Computed values

Task: estimate the RPBE on r2SCAN geometries result for Os diffusion via vacancies in hexagonal N1 V1 [#187] (on N's site, paired with a vacancy of N) (remark: the same calculation in r2SCAN missed its lab check).
Answer: activation energy of diffusion at a fixed vacancy concentration 1.82 eV

Task: estimate the r2SCAN result for Os migration by the vacancy mechanism in ZrN [Fm-3m] (on Zr's site, paired with a vacancy of Zr) (remark: this method missed its lab check; a structure wasn't relaxed in its final electronic state).
Answer: activation energy of diffusion at a fixed vacancy concentration 2.45 eV

Q: What does optB86b-vdW on r2SCAN geometries give for Sc diffusion via vacancies in tetragonal N1 Ti2 [#136] (on Ti's site, paired with a vacancy of Ti) (remark: the same calculation in r2SCAN missed its lab check)?
A: The activation energy of diffusion at a fixed vacancy concentration is 2.19 eV.

Q: What does PBEsol on r2SCAN geometries give for La migration by the vacancy mechanism in ZrSi2 [Cmcm] (on Si's site, paired with a vacancy of Si, axes c < a < b) (remark: the same calculation in r2SCAN missed its lab check)?
A: The activation energy of diffusion at a fixed vacancy concentration is -0.44 eV.